First-principles data

| crystal | system | theory | remark | isotropic ⁷⁵As hyperfine coupling a [MHz] | axial ⁷⁵As hyperfine coupling b (A∥ = a + 2b) [MHz] |
|---|---|---|---|---|---|
| zinc-blende AsGa | Ga-site vacancy, charge 0, spin 3/2, about C3v symmetry, nucleus: As with 4 Ga at 2.45 to 2.47 Å, 4.02 Å from the atom with the most spin, mean of 3 alike | hybrid DFT (HSE06) | the isotropic part lacks core polarization; in a test radical the isotropic part was over 25% off the all-electron value | 11.4 | 5.30 |